Calculated properties

| formula | symmetry | system | functional | remark | surface energy γ [J/m2] |
|---|---|---|---|---|---|
| ScNiSi3 | Cmmm | (100) surface, 7.6 Å film | HSE | doubtful: it includes the strain energy of another functional's geometry | 1.63 |
| Ag7Cu3 | P4mm | (110) surface, 8.0 Å film | GGA-PBEsol | - | 1.24 |
| NiBi3 | Pnma | (010) surface, t_film = 6.1 Å | GGA-PBEsol | - | 0.57 |
| cesium tribromide (CsBr3) | R-3m | (11-20) surface, t_film = 9.6 Å | HISS+SOC | doubtful: it includes the strain energy of another functional's geometry | 0.07 |
| Pt3Ni5 | R3m | (11-20) surface, 4.0 Å film | MACE-MPA-0 (machine-learned potential) | - | 2.02 |
| TiMoSi4 | C2/m | (001) surface, t_film = 21.2 Å | HSE | doubtful: it includes the strain energy of another functional's geometry | 1.38 |
| MgPdGa | Pnma | (100) surface, t_film = 11.6 Å | GGA-PBEsol | - | 1.23 |
| SrPt2CuSi2 | P-3m1 | (10-10) surface, t_film = 7.2 Å | MACE-MPA-0 (machine-learned potential) | - | 1.28 |
| ScSeS | P-1 | (010) surface, t_film = 9.6 Å | r2SCAN+SOC | doubtful: it includes the strain energy of another functional's geometry | 0.29 |
| MgHg2Te3 | Cmc21 | (100) surface, t_film = 20.6 Å | r²SCAN | - | 0.12 |
| Ba2SnTe3 | P-3m1 | (11-20) surface, t_film = 7.1 Å | r2SCAN+SOC | doubtful: it includes the strain energy of another functional's geometry | 0.52 |
| Ce2Ni2Sn | Immm | (010) surface, t_film = 8.6 Å | PET-OMat-S (machine-learned potential) | - | 1.02 |
| Mg5Rh6Cu | Immm | (001) surface, 13.0 Å film | HSE12 | doubtful: it includes the strain energy of another functional's geometry | 1.82 |
| CaAg2SnS4 | I-42m | (100) surface, 15.3 Å film | optB88-vdW | doubtful: it includes the strain energy of another functional's geometry | 0.78 |
| Ta3Nb2C5 | Immm | (001) surface, t_film = 15.7 Å | GGA-PBEsol | - | 3.73 |
| wolframite-type gallium tantalate | P2/c | (001) surface, t_film = 7.4 Å | SevenNet-l3i5 (machine-learned potential) | - | 1.33 |
| MoGeO2 | R-3m | (11-20) surface, t_film = 8.4 Å | r²SCAN | - | 1.04 |
| NiAl2 | I4/mmm | (100) surface, 8.0 Å film | r²SCAN | - | 1.69 |
| Ta2W2VC5 | I4/mmm | (110) surface, t_film = 6.5 Å | GGA-PBEsol | - | 1.61 |
| CrB-type HfAl | - | (110) surface, t_film = 6.2 Å | r²SCAN | - | 2.29 |
| Zr2TiZn3 | P4/mmm | (101) surface, t_film = 12.2 Å | WC | doubtful: it includes the strain energy of another functional's geometry | 2.08 |
| In2Al2AsSb3 | P1 | (010) surface, t_film = 6.6 Å | r²SCAN | - | 0.57 |
| In6P2As3Sb | P2/m | (110) surface, t_film = 10.3 Å | LDA | doubtful: it includes the strain energy of another functional's geometry | 0.68 |
| NaGeSb | P63mc | (10-10) surface, 3.5 Å film | r²SCAN | doubtful: it includes the strain energy of another functional's geometry | 0.43 |
| Ti4RuAg | P4/mmm | (110) surface, t_film = 8.5 Å | r²SCAN | - | 2.14 |
| SrMgH4 | Cmc21 | (010) surface, 19.9 Å film | LDA | doubtful: it includes the strain energy of another functional's geometry | 0.44 |
| YZr4Ru5 | P4/mmm | (110) surface, 4.6 Å film | MACE-MPA-0 (machine-learned potential) | - | 1.69 |
| Nb4GaSb2 | I4/mcm | (101) surface, 8.9 Å film | HISS | doubtful: it includes the strain energy of another functional's geometry | 1.90 |
| Sc2IrAl | P4/mmm | (110) surface, t_film = 7.0 Å | HSE | doubtful: it includes the strain energy of another functional's geometry | 1.58 |
| V4CuTe8 | F-43m | (001) surface, 5.4 Å film | HSE | doubtful: it includes the strain energy of another functional's geometry | 0.33 |
| Be6NiZn | R-3m | (11-20) surface, t_film = 3.7 Å | GGA-PBEsol | - | 1.83 |
| NaLiSeO4 | I-4 | (100) surface, 5.3 Å film | HSE | - | 0.21 |